Calculated properties

| Formula | Symmetry | System | Method | Result |
|---|---|---|---|---|
| ZnAg2O4 | C2/m | temperature: 300 | Boltzmann equation in PET-MAD, on a structure that the potential relaxed and DFT didn't | off-diagonal fraction κ_OD/κ_L at 300 K (phonon Boltzmann transport, MLFF) 5.00 %; 4ph share of the total scattering rate of heat-carrying phonons at 300 K (phonon BTE with an ML potential) 11.0 %; Λ at κ_cum/κ_L = 0.5 (MLP-based phonon BTE, 300 K) 35.0 nm; lattice contribution to the a-axis thermal conductivity at 300 K (MLFF + BTE) 5.73 W m-1 K-1; lattice contribution to the thermal conductivity along b at 300 K (Boltzmann transport, ML interatomic potential) 9.41 W m-1 K-1; phonon thermal conductivity along the c axis at 300 K from the BTE with an ML potential 9.03 W m-1 K-1 |
| nitryl fluoride (NO2F) | Aea2 | - | r²SCAN+rVV10 | magnetization M 0.00 μB per atom |
| ZrBiYPbO6 | P4bm | - | r²SCAN+rVV10 | volume 14.9 A^3/atom |
| MgBiY4Se4 | I4/m | - | r²SCAN+rVV10 | theoretical density 6.08 g/cm3; energy above the lowest-energy combination of other phases 76 meV atom⁻¹; cohesive energy 4.95 eV per atom; DOS(E_F) 0.33 per eV per atom |
| ScY3O6 | Ia-3 | - | r²SCAN0 | volume 14.0 A^3/atom |
| Tm9Ca4H4O8F15 | P2_1/m | - | r²SCAN | dω/dP of the highest-frequency Γ-point mode 41.06 cm⁻¹ per GPa; mode Grüneisen parameter of the highest-frequency zone-center phonon 2.78; ∂ω/∂P (highest-energy Raman-active phonon) 44.71 cm⁻¹ per GPa; γ_min for Γ-point modes with ω > 50 cm⁻¹ -2.86; hydrostatic bulk modulus 115 GPa; highest zone-centre vibrational wavenumber excluding the longitudinal-optical (LO) shift 1693 1/cm |
| Al4ZnON4 | R3m | temperature: 300, grain: 20 | r²SCAN | r2SCAN Boltzmann-transport lattice thermal conductivity κ_l along the best-conducting direction at 300 K 75.29 W m-1 K-1; isotropic average of the lattice thermal conductivity tensor at 300 K without isotopic disorder (phonon Boltzmann equation, r2SCAN meta-GGA) 57.92 W m-1 K-1; four-phonon scattering rate of heat-carrying phonons normalized to their total rate at 300 K (Boltzmann equation, r2SCAN functional) 5.0 %; cutoff MFP giving half of the total lattice thermal conductivity at 300 K by the BTE with the r2SCAN meta-GGA 62.7 nm; lattice thermal conductivity along the a axis at 300 K from the Boltzmann transport equation with r2SCAN 75.29 W m-1 K-1; lattice thermal conductivity along the b axis at 300 K (BTE, r2SCAN) 75.29 W m-1 K-1 |
| Cu2BaO4 | C2/m | - | r²SCAN+U | heat of formation -1.38 eV per atom |
| Rh3SbS6 | R3 | - | r²SCAN | magnetization M 0.00 μB per atom |
| V2ZnMg2O8 | I-4 | - | HSE06 | calculated minimum direct band gap 4.89 eV; theoretical density 3.84 g/cm3; energy above the lowest-energy combination of other phases 23 meV atom⁻¹ |
| wurtzite magnesium selenide | P6_3mc | temperature: 300 | Boltzmann equation in r²SCAN+rVV10 | mean phonon thermal conductivity κ_ph at 300 K calculated using r2SCAN with van der Waals corrections 23.5 W m-1 K-1; r2SCAN BTE phonon thermal conductivity κ_ph in the direction of poorest heat conduction at 300 K 22.12 W m-1 K-1; lattice thermal conductivity anisotropy ratio κ_max/κ_min at 300 K (BTE, r2SCAN) 1.18; mean fractional phonon linewidth at T = 300 K from r²SCAN Boltzmann transport calculations 0.71 %; fractional contribution of intermode tunnelling to κ_ph at T = 300 K from the phonon Boltzmann equation in r2SCAN 0.17 % |
| CuTi3Zr2LuTe2 | Amm2 | - | r²SCAN+rVV10 | heat of formation -0.57 eV per atom |
| trigonal BaSi2 | P-3m1 | spin-orbit: if heavy | r²SCAN | r2SCAN logarithmically averaged phonon energy ħω_log, with the spin-orbit coupling correction if any 21.2 meV; London magnetic penetration depth of the defect-free crystal (r2SCAN plus any SOC correction) 66 nm; r2SCAN superconducting coherence length in the clean limit, including any spin-orbit correction 5726 nm; λ⟨ω²⟩ (r2SCAN, with any SOC correction) 254 meV² |
| In2SeS | Cc | - | DD-RSH-CAM with spin-orbit coupling | calculated excess of the smallest direct bandgap over the fundamental bandgap at the DD-RSH-CAM level 0.14 eV |
| SnCd4HgCs2Se8 | C2/c | - | HSE06 | calculated minimum direct band gap 1.71 eV |
| Pt3Mg2O8 | P6_3mc | - | HSE06 | calculated band gap 2.99 eV |